DFT results

According to r2SCAN meta-GGA, a (110)-oriented zinc-blende cadmium selenide surface (film 6.5 angstroms in thickness) has a surface energy σ of 0.39 J/m2.
At the DFT (PBEsol) level, a (001)-oriented CoFeSi4 surface (C2/m, No. 12) (film 6.4 angstroms in thickness) (remark: doubtful: the reference from which the result counts may be unsound) shows a surface energy σ of 2.28 J/m2.